DFT results

formula	case	method	remark	change in mean electron barrier of both interfaces on polarization reversal (Pup − P_down) [eV]	energy difference between polarization states (up minus down) [J/m^2]
shorted metal-ferroelectric-metal structure of Pca2_1 Hf₀.₅Zr₀.₅O₂(001) with W(110) as top and bottom electrodes	8 cation planes thick, ordered alloy, bcc W strained to fit the film, abrupt single-domain model, polarization counted from cubic fluorite, with 1 O added for each outermost cation at its top interface	LDA on r2SCAN+rVV10 geometries	not checked against measurements	-0.48	-0.10
a shorted capacitor of polar (Pca21) Hf0.5Zr0.5O2 (001) between Mo(110) electrodes	8 cation planes thick, ordered alloy, bcc Mo strained to fit the film, abrupt single-domain model, polarization counted from cubic fluorite, with La in place of all the outermost cations and 1/2 O removed for each outermost cation at its top interface	RPBE on r2SCAN+rVV10 geometries	not checked against measurements	-0.29	-0.30
shorted metal-ferroelectric-metal structure of Pca2_1 Hf₀.₅Zr₀.₅O₂(111) with Ru(0001) as top and bottom electrodes	6 cation planes thick, ordered alloy, hcp Ru strained to fit the film, abrupt single-domain model, polarization counted from cubic fluorite, with 1/2 O removed and 1/2 N added for each outermost cation at its top interface	PBEsol on r2SCAN+rVV10 geometries	not checked against measurements	-0.14	-0.26